DFT results

We ran r2SCAN meta-GGA on a manganese-for-silicon substitution in monoclinic Ge₅Si (P2₁) (1 of 4 replaced) and found that its total spin magnetic moment of the cell is 3.068 Bohr magnetons and its max. atomic spin moment ms is 3.546 Bohr magnetons.
We ran DFT (PBE) on a neutral H interstitial in CaGa2P2 (P63/mmc) (30-atom cell) (remark: doubtful) and found that its total spin magnetic moment of the cell is 0.379 Bohr magnetons and its max. atomic spin moment ms is 0.029 Bohr magnetons.
We ran r2SCAN meta-GGA on a neutral cesium vacancy (site 2 of 2) in rhombohedral Cs₂ZrBr₃I₃ (R3m) (36 atoms per supercell) (remark: doubtful) and found that its total spin magnetic moment of the cell is 0.994 Bohr magnetons.
When a cadmium-for-aluminum substitution in rhombohedral ordered Ga₁.₅Al₀.₅O₃ (R3) (1 of 4 replaced) is calculated with PW91 (remark: doubtful: a missing or small moment may come from starting with too little spin, or none), the total spin magnetic moment of the cell is 0.000 Bohr magnetons and the max. atomic spin moment ms is 0.000 Bohr magnetons.
We ran r2SCAN meta-GGA on Cu substituting for Zn (site 2 of 2) in MgZnO2 (P3m1) (1 in 8) and found that its total spin magnetic moment of the cell is 1 Bohr magnetons and its max. atomic spin moment ms is 0.619 Bohr magnetons.
We ran DFT-LDA on a neutral sulfur vacancy (next to 3 Ti) in trigonal ordered Zr₀.₅Ti₀.₅SSe (P3m1) (biaxially strained by -3% in the (0001) plane, cell of 24 atoms) (remark: doubtful: the moment doesn't fit the electron count, so bands are partly filled on this k-mesh) and found that its total spin magnetic moment of the cell is 0.956 Bohr magnetons and its max. atomic spin moment ms is 0.249 Bohr magnetons.
We ran DFT-LDA on neutral interstitial hafnium in trigonal ordered Hf₀.₅Ti₀.₅S₂ (P3̄m1) (24 atoms per supercell) (remark: doubtful) and found that its total spin magnetic moment of the cell is 0.002 Bohr magnetons.
When Cd substituting for Ga (site 1 of 3) in InGa3Se3S (P3m1) (16.7% Cd) is calculated with PBE+rVV10L (remark: doubtful), the total spin magnetic moment of the cell is 0.128 Bohr magnetons and the max. atomic spin moment ms is 0.072 Bohr magnetons.
We ran DFT (PBEsol) on a copper-for-magnesium substitution in monoclinic MgCd₂Se₃ (P2₁) (1 of 4 replaced) (remark: doubtful) and found that its total spin magnetic moment of the cell is 0.425 Bohr magnetons and its max. atomic spin moment ms is 0.123 Bohr magnetons.
When a manganese-for-zinc substitution (site 1 of 2) in rhombohedral ordered Mg₀.₄Cd₀.₂Zn₀.₄O (R3m) (16.7% Mn doping) is calculated with DFT (PBE), the total spin magnetic moment of the cell is 4.92 Bohr magnetons and the max. atomic spin moment ms is 4.213 Bohr magnetons.
We ran r2SCAN meta-GGA on a phosphorus-for-silicon substitution (site 6 of 7) in trigonal Ge₅Si₇ (P3m1) (1 of 21 replaced) (remark: doubtful) and found that its total spin magnetic moment of the cell is 0.321 Bohr magnetons and its max. atomic spin moment ms is 0.009 Bohr magnetons.
When a lead-for-indium substitution (next to 1 As and 3 P) in trigonal In₂AlPAs₂ (P3m1) (1 of 8 replaced) is calculated with PBEsol+D3(BJ) (remark: doubtful: the moment doesn't fit the electron count, so bands are partly filled on this k-mesh), the total spin magnetic moment of the cell is 0.545 Bohr magnetons and the max. atomic spin moment ms is 0.056 Bohr magnetons.
We ran DFT (PBEsol) on a copper-for-nickel substitution in ZrNiSn half-Heusler (12.5% Cu doping) (remark: doubtful) and found that its total spin magnetic moment of the cell is 0.220 Bohr magnetons and its max. atomic spin moment ms is 0.012 Bohr magnetons.
When Ga substituting for W in a sheet of WMoS4 (25% Ga) is calculated with DFT (PBEsol) (remark: doubtful: the moment doesn't fit the electron count, so bands are partly filled on this k-mesh), the total spin magnetic moment of the cell is 0.556 Bohr magnetons and the max. atomic spin moment ms is 0.091 Bohr magnetons.
When Mo substituting for As in VAsO5 (Pmn21) (1 in 4) is calculated with PBE+D3(BJ), the total spin magnetic moment of the cell is 1.001 Bohr magnetons and the max. atomic spin moment ms is 0.578 Bohr magnetons.
When a neutral Zn vacancy (site 2 of 4) in MgZn2O3 (P3m1) (36-atom cell) is calculated with DFT (PBEsol) (remark: doubtful: the moment doesn't fit the electron count, so bands are partly filled on this k-mesh), the total spin magnetic moment of the cell is 1.39 Bohr magnetons and the max. atomic spin moment ms is 0.316 Bohr magnetons.
When a carbon-for-nitrogen substitution in tetragonal ReNCl₄ (I4) (1 of 4 replaced) is calculated with r²SCAN+rVV10, the total spin magnetic moment of the cell is 1 Bohr magnetons and the max. atomic spin moment ms is 0.223 Bohr magnetons.
When a neutral lead vacancy in rhombohedral PbCdSSe (R3m) (28 atoms per supercell) is calculated with r²SCAN+rVV10 (remark: doubtful), the total spin magnetic moment of the cell is 0.000 Bohr magnetons.
We ran vdW-DF2 on a lanthanum-for-iron substitution in rhombohedral BiFeO₃ (R3c) (1 of 6 replaced) and found that its total spin magnetic moment of the cell is 5 Bohr magnetons and its max. atomic spin moment ms is 3.893 Bohr magnetons.
When Mg substituting for Sc in O3-NaScO2 (R-3m) (1 in 7) is calculated with DFT-LDA (remark: doubtful), the total spin magnetic moment of the cell is 0.382 Bohr magnetons and the max. atomic spin moment ms is 0.027 Bohr magnetons.
We ran r2SCAN meta-GGA on a neutral manganese vacancy in hexagonal CsMnI₃ (P6₃/mmc) (30 atoms per supercell) and found that its total spin magnetic moment of the cell is 2.999 Bohr magnetons and its max. atomic spin moment ms is 4.443 Bohr magnetons.
We ran DFT (PBEsol) on an antimony-for-sulfur substitution (site 1 of 4) in monoclinic Zn₃S₂Se (Cm) (8.33% Sb doping) and found that its total spin magnetic moment of the cell is 0.932 Bohr magnetons and its max. atomic spin moment ms is 0.194 Bohr magnetons.
When a neutral nitrogen vacancy (site 7 of 16) in triclinic ordered Si₂.₂₅Ge₀.₇₅N₄ (P1) (28 atoms per supercell) is calculated with DFT (PBEsol), the total spin magnetic moment of the cell is 1 Bohr magnetons and the max. atomic spin moment ms is 0.157 Bohr magnetons.
We ran DFT (PBEsol) on a lanthanum-for-zirconium substitution in tetragonal ordered Hf₀.₂₅Zr₀.₅Ti₀.₂₅O₂ (P4̄2m) (1 of 4 replaced) and found that its total spin magnetic moment of the cell is 0.999 Bohr magnetons and its max. atomic spin moment ms is 0.108 Bohr magnetons.